First-principles data

r²SCAN+U gives MoNi3O6 [R-3] a density of 5.73 g/cm³ and an energy above competing phases of 144 meV/atom.
r²SCAN+rVV10 gives Ge4TeSe3 [R3m] a density of 5.56 g/cm³, an energy above competing phases of 65 meV/atom and a cohesive energy of 3.49 eV/atom.
r²SCAN+U predicts that CrMn5O6 [P42/mmc] has a density of 4.52 g/cm³ and an energy above competing phases of 61 meV/atom.
r2SCAN predicts that GaIr2Fe5 [P4/mmm] has a density of 11.62 g/cm³, an energy above competing phases of 89 meV/atom, a cohesive energy of 5.18 eV/atom and a states at Fermi level of 0.66 per eV per atom.
r2SCAN gives MnFeSe2 [I-42d] a density of 4.72 g/cm³, an energy above competing phases of 62 meV/atom and a cohesive energy of 3.85 eV/atom.
optB86b-vdW gives AuTlSe [Pmma] a density of 9.61 g/cm³, an energy above competing phases of 7 meV/atom and a states at Fermi level of 0.01 per eV per atom.
r²SCAN+rVV10 gives MnCH3PO3·H2O [Pnma] a density of 2.35 g/cm³, an energy above competing phases of 40 meV/atom and a cohesive energy of 4.44 eV/atom.
r2SCAN gives NbSc3N4 [I4/mmm] a density of 5.34 g/cm³, an energy above competing phases of 55 meV/atom, a cohesive energy of 6.68 eV/atom and a states at Fermi level of 0.27 per eV per atom.
r2SCAN gives LaCo3Ga2 [P6/mmm] a density of 7.97 g/cm³, an energy above competing phases of 176 meV/atom, a cohesive energy of 4.20 eV/atom and a states at Fermi level of 0.52 per eV per atom.
r2SCAN gives TiZr2N4 [Pna21] a density of 5.98 g/cm³, an energy above competing phases of 46 meV/atom, a cohesive energy of 6.76 eV/atom and a states at Fermi level of 0.01 per eV per atom.
r2SCAN predicts that Mn6InSb [P-6m2] has a density of 6.97 g/cm³, an energy above competing phases of 59 meV/atom, a cohesive energy of 3.06 eV/atom and a states at Fermi level of 0.69 per eV per atom.
r²SCAN+rVV10 gives InSiS [P-3m1] a density of 3.98 g/cm³, an energy above competing phases of 32 meV/atom and a cohesive energy of 3.95 eV/atom.
r2SCAN gives In3GdO6 [P21/c] a density of 7.53 g/cm³, an energy above competing phases of 31 meV/atom and a cohesive energy of 5.12 eV/atom.
r2SCAN gives MnMgCaN2 [P3m1] a density of 3.78 g/cm³, an energy above competing phases of 76 meV/atom and a cohesive energy of 4.14 eV/atom.
r²SCAN+rVV10 predicts that VCu2Bi [P21/c] has a density of 9.22 g/cm³, an energy above competing phases of 73 meV/atom, a cohesive energy of 3.88 eV/atom and a states at Fermi level of 0.53 per eV per atom.
r²SCAN+rVV10 gives Pt3P7 [P21/c] a density of 8.52 g/cm³, an energy above competing phases of 39 meV/atom, a cohesive energy of 5.00 eV/atom and a states at Fermi level of 0.21 per eV per atom.
r²SCAN+rVV10 predicts that Bi2Sn5Ag3 [P4/mmm] has a density of 8.71 g/cm³, an energy above competing phases of 149 meV/atom, a cohesive energy of 3.04 eV/atom and a states at Fermi level of 0.44 per eV per atom.
r²SCAN+rVV10 gives Bi2Au8S [P21/m] (no spin) a density of 15.14 g/cm³, a cohesive energy of 3.53 eV/atom and a states at Fermi level of 0.317 per eV per atom.
r2SCAN gives Al3AgO5 [P-1] a density of 4.99 g/cm³, an energy above competing phases of 41 meV/atom and a cohesive energy of 5.86 eV/atom.
r²SCAN+U gives VSnInNa3O6 [C2] a density of 5.24 g/cm³ and an energy above competing phases of 51 meV/atom.
r2SCAN predicts that La2Ca3N4 [P-3m1] has a density of 4.51 g/cm³, an energy above competing phases of 223 meV/atom and a cohesive energy of 4.68 eV/atom.
r²SCAN+rVV10 predicts that Ta2TiO7 [Pnma] has a density of 7.60 g/cm³, an energy above competing phases of 24 meV/atom and a cohesive energy of 7.34 eV/atom.
r²SCAN+rVV10 gives CoNbAs2 [P63/mmc] a density of 8.13 g/cm³, a cohesive energy of 4.97 eV/atom and a states at Fermi level of 0.466 per eV per atom.
r2SCAN gives Ga2LiAsS2 [I-4m2] a density of 3.78 g/cm³, an energy above competing phases of 42 meV/atom and a cohesive energy of 3.58 eV/atom.